ωB97M-V//r2SCAN+rVV10 predicts that the reaction Al(hfac)* + 2 F* → Al vacancy + AlF2(hfac)(g) at a top Al atom (originally bonded to 6 F) on (01$\bar{1}$2) surface of α-AlF$_3$ at its hexacoordinate site (A = 1.92 nm² per surface cell) (remark: not checked against measurements) has a desorption energy of the etch product of 5.79 eV.